Computed values

CrRbSe2 (space group R-3m), ↑↓↑↓ spin order
functional: HSE
largest atomic spin magnetic moment: 3.099 Bohr magnetons
energy relative to the ferromagnetically initialized state: 64.10 meV per Cr atom